Computed values

compound; symmetry; theory; optical permittivity ε_opt; ionic dielectric constant ε_ion; index of refraction; birefringence δ; normal-incidence reflectance below the band gap; clamped-ion polarisability [Å³ per formula unit]
C4H8Cl2NpO3; C2/c; r2SCAN+rVV10 and HSE06; 2.82; 2.49; 1.68; 0.190; 0.064; 19.2